Simulation summary

AuInSc (No. 194), (101̄0)-oriented surface, film 12.4 angstroms in thickness
functional: HISS
work function Φ: 2.98 eV

Y2Sb (P4/nmm), (100) surface, 8.8 Å film
functional: GGA-PBEsol
work function Φ: 3.30 eV

Ge₂Hf₂NbTa (No. 71), (001)-oriented surface, film 7.3 angstroms in thickness
functional: r²SCAN
work function Φ: 3.22 eV

AuZn2Ga (P4/mmm), (110) surface, 9.8 Å film
functional: HSE
work function Φ: 4.32 eV

LaP₂PdRh (No. 129), (100)-oriented surface, film 8.4 angstroms in thickness
functional: DFT-LDA
work function Φ: 4.35 eV

C₂CrSc₂ (No. 12), (001)-oriented surface, film 22.0 angstroms in thickness
functional: GGA-PBEsol
work function Φ: 3.39 eV

YZrN2 (P4/mmm), (110) surface, 7.0 Å film
functional: r²SCAN
work function Φ: 1.74 eV

ScZrRuIn (P4mm), (110) surface, 4.5 Å film
functional: r2SCAN+SOC
work function Φ: 3.94 eV

La2Ir2Pt2P3 (I-4m2), (100) surface, 4.1 Å film
functional: r²SCAN
work function Φ: 4.11 eV

Ni₄Sb₂Y (No. 136), (001)-oriented surface, film 10.0 angstroms in thickness
functional: GGA-PBEsol
work function Φ: 4.34 eV

Cu₄Si₂Ti₃ (No. 189), (101̄0)-oriented surface, film 10.5 angstroms in thickness
functional: HSE
work function Φ: 3.57 eV

Sc2AsSb (P4/mmm), (110) surface, 8.4 Å film
functional: WC
remark: doubtful
work function Φ: 4.22 eV

AgCoRu₂ (No. 156), (112̄0)-oriented surface, film 4.0 angstroms in thickness
functional: GGA-PBEsol
work function Φ: 4.37 eV

AgFeSc₂ (No. 123), (110)-oriented surface, film 8.8 angstroms in thickness
functional: rMS-RPBEl
remark: doubtful
work function Φ: 3.59 eV

MoV₃W₃ (No. 2), (010)-oriented surface, film 12.6 angstroms in thickness
functional: r²SCAN
work function Φ: 4.06 eV

GeSeTe (P3m1), sheet, 4 layers
functional: rev-vdW-DF2
remark: doubtful
work function Φ: 5.29 eV

AlW, (001)-oriented slab, approx. thickness: 12 Å, orientation: {100} (parent cubic basis), substitution: Pt for outermost Al
functional: optB86b-vdW
work function Φ: 5.29 eV

FeIr₄Ru₄ (No. 139), (101)-oriented surface, film 3.4 angstroms in thickness
functional: HSE
remark: doubtful
work function Φ: 4.79 eV

Co5Ga4Al (P4/mmm), (110) surface, 6.0 Å film
functional: GGA-PBEsol
work function Φ: 4.95 eV

Sb₃Y₂Zr (No. 139), (110)-oriented surface, film 12.0 angstroms in thickness
functional: SOGGA
work function Φ: 3.80 eV

HfV6Sn6 (P6/mmm), (10-11) surface, 4.1 Å film
functional: optB88-vdW
work function Φ: 4.50 eV

Bi₂InY, (110)-oriented slab, roughly 9 Å in thickness, outermost Y sites occupied by Sc
functional: MS0
work function Φ: 3.94 eV

CoGeZr (No. 62), (010)-oriented surface, film 7.8 angstroms in thickness
functional: r2SCAN+rVV10
work function Φ: 4.34 eV

MgRh₄Zr₃ (No. 166), (112̄0)-oriented surface, film 11.4 angstroms in thickness
functional: r²SCAN
work function Φ: 4.11 eV